First-principles data

| Formula | Case | Method | Remark | Reduction in lattice thermal conductivity at 300 K [%] | Excess thermal resistivity at 300 K [m K/kW] |
|---|---|---|---|---|---|
| 4H-SiC | Fe replacing Si, 4H, hex. Si site, net charge +1, 1 unpaired spin, 1E+20 defects/cc, excl. free-carrier scattering, orientation avg. | r2SCAN + T-matrix and Boltzmann transport | this method missed its lab check on dopants that give free carriers; the defect's scattering is probably a little low; leaves out scattering by the defect's spin or reorientation | 45 | 1.9 |